First-principles data

At the HISS level, near-interfacial V_O in an amorphous HfO2/In2O3 bilayer, both layers amorphous (distance to interface 1 = 3.7 Å, in a-In2O3, In coordination number 3) (remark: one site in one model; a metastable level in HSE06; the glass itself may hold the carrier; the same calculation in HSE06 missed its lab check) shows a transition level above valence band of amorphous In2O3 (+1/0) of 2.29 eV.